Calculated properties

ScAlO3 (C2/m), (001) surface, 19.2 Å film by rigid-ion Morse (force field) => surface energy 1.3 J m⁻²
LaMg4Si3 (P4/mmm, No. 123), Ge replacing Si (8-fold site), sublattice concentration 1/12 by PBE+D3(BJ) => average DOS within approximately ±0.4 eV of the Fermi level 0.282 states/eV per atom
SnSb2Te4, Fe substituting for Sn in a sheet, 1 in 4 by DFT (PBEsol) => calculated HOMO-LUMO gap 0.000 eV
In3Ga2AlP6 (C2, No. 5), (1 0 0) surface, film 18.0 angstroms in thickness by HSE06@PBE => CBM depth below vacuum 3.9 eV